Computed values

Q: What does DFT (PBEsol) give for the Ag_Pd defect in Ca2PtPdSn4 (Amm2) (substituted fraction x = 1/4)?
A: The density of states within about 0.4 eV of the Fermi level is 0.346 states/eV per atom.